Crystal, Space group, Case, Functional, Result
GePdPtSi, Pm, +1% uniaxial strain along [001], SevenNet-l3i5 (machine-learned potential), total energy per atom referenced to zero strain 0.348 meV/atom; uniaxial stress σ (positive in tension) 0.679 GPa
InPt₂, P6₃/mmc, +2% biaxial strain in the (0001) plane, MACE-MPA-0 (machine-learned potential), total energy per atom referenced to zero strain 14.16 meV/atom; ⟨σ_∥⟩ (tension positive) 6.276 GPa